Calculated properties

Fm-3m SrCl2(111)/P2/c LuTaO4(010) junction by r2SCAN+rVV10 → ideal work of separation (W_sep) 0.33 J/m2, shortest nearest-neighbour distance across the interface 2.62 angstrom, interface dipole -0.09 eV
I4/mcm Hf2Si(101) on I4/mcm Fe2B(101) by r2SCAN+rVV10 → ideal work of separation (W_sep) 3.76 J/m2, shortest nearest-neighbour distance across the interface 2.27 angstrom, ΔΦ (Hf2Si relative to Fe2B) -0.76 eV
Pmc21 AlGaN2(100) [wurtzite (11-20)] on Cm ScAl3N4(010) [wurtzite (11-20)] by r2SCAN+rVV10 → ideal work of separation (W_sep) 4.70 J/m2, shortest nearest-neighbour distance across the interface 1.87 angstrom, interface dipole 0.96 eV
P6/mmm YSi2(11-20) on R-3c Al2O3(0001) by r2SCAN+rVV10 (remark: this method failed a lab check: work of separation) → ideal work of separation (W_sep) 1.21 J/m2